- ordered Ge0.25Si0.75 in C2/m, monoclinic: MS2 computed band-gap energy 0.94 eV
- TaO2H in P42/mmc, tetragonal, at 4.5 gigapascals: GGA-PBE computed band-gap energy 1.64 eV
- InGa3Sb3As in P3m1: PBEsol0 (remark: doubtful: the run may have ended in a false, metastable or unconverged electronic or spin state) computed band-gap energy 0.60 eV
- ordered InTe0.25Se0.5S0.25 in Fmm2, orthorhombic, ε_biax = -3% in the (001) plane, all other strains zero: GGA-PBEsol computed band-gap energy 0.00 eV
- B2 BeNi, -0.8% biaxial strain parallel to (001): LAK computed band-gap energy 0.00 eV
- Pb2ZrGeO6 in Amm2, orthorhombic: HSE computed band-gap energy 3.63 eV
- NaNF6 in Fm-3m, cubic: PBE0@PBE computed band-gap energy 5.16 eV
- MoCrSi2 in P21, monoclinic, -0.8% biaxial strain parallel to (001): r²SCAN computed band-gap energy 0.00 eV